First-principles data

compound  method  C–C separation in the transition state of the bond undergoing scission [Å]  rigid-slab imaginary frequency at the first-order saddle point, given as a positive number [cm^-1]  net QTAIM charge on the adsorbate in the transition state [e]  zero-point vibrational energy correction to the forward reaction barrier [eV]
ring opening of adsorbed cyclo[C(CH<sub>3</sub>)(O)CHCHCHCH] to CH<sub>3</sub>C(O)CHCHCHCH* on Ru(0001)  rev-vdW-DF2  1.97  326  -0.87  -0.07